DFT results

Formula	Space group	Case	measured	Functional	Calculated bandgap energy [eV]
SrBi<sub>2</sub>O<sub>4</sub>	R-3m	-	-	HSE06	3.20
RbAgS	P-6m2	-	-	HSE06	1.27
ordered Hg<sub>0.4</sub>Zn<sub>0.6</sub>S<sub>0.4</sub>Te<sub>0.6</sub>	Imm2	+1% uniaxial strain along [100]	-	HSE06	0.76
CaPb3F8	Pm-3m	-	-	optPBE-vdW	4.52
MgZr2O5	Cmcm	-	-	DD-RSH-CAM+SOC	7.81
MoVTe<sub>4</sub>	P-6m2	-1.5% uniaxial strain along [1-100]	-	HSE06	0.45
ordered Ga<sub>1.5</sub>Al<sub>1.5</sub>BP<sub>4</sub>	R3m	-	-	HSE06	1.55
NbRu<sub>3</sub>	I4/mmm	-	NbRu3 (phase not stated): band gap = 0 eV (a metal, no gap)	optB88-vdW	0.00
Sc8Zr2ZnHg	I4/mmm	-1% uniaxial strain along [110]	-	HSE12s	0.00
Mg<sub>4</sub>CuSi	I422	-	-	HSE12	0.00
BaAl<sub>2</sub>SiSe<sub>6</sub>	P1	-	-	GW (G0W0@PBEsol)	3.46
GaBP<sub>2</sub>	P3m1	-1% uniaxial strain along [1-100]	-	MS-PBEl	0.54
HfAuGa	F-43m	-	-	DD-PBE0	0.75
YFI<sub>2</sub>	P6<sub>3</sub>/mmc	-1.5% biaxial strain in the (11-20) plane	-	DD-RSH-CAM	4.34
Mg<sub>5</sub>ZnO<sub>6</sub>	R32	-1% biaxial strain in the (0001) plane	-	HSE06	4.52
WPd<sub>2</sub>	I4/mmm	-	-	HSEsol	0.00
ScHfMo4	F-43m	at 2.5 GPa	-	HSE06	0.00
Nb<sub>2</sub>Zr<sub>4</sub>B<sub>3</sub>C	C2	-	-	HSE06	0.00
AgP<sub>2</sub>	P2<sub>1</sub>/c	+2% biaxial strain in the (100) plane, other dimensions held	-	evGW0@r²SCAN	1.16
MgS	P6<sub>3</sub>mc	-	-	HSEsol	4.40
CdZn2Te3	Cc	-0.75% biaxial strain in the (001) plane	-	HSE06	1.98
PbCdSnS<sub>3</sub>	P3m1	-0.75% biaxial strain in the (0001) plane	-	HSE06	0.83
KAgF<sub>6</sub>	R-3m	at 3 GPa	-	SCAN+rVV10	1.70
ordered Ba<sub>0.5</sub>Ca<sub>0.5</sub>Se	R-3m	on the lattice of BaCaTe2	-	r²SCAN	2.60